Computed values

[AM05] cubic Ag3 K1 Se4 Zr1 (P4̄3m), -0.8% axial strain in the [110] direction: calculated smallest direct gap = 1.799 eV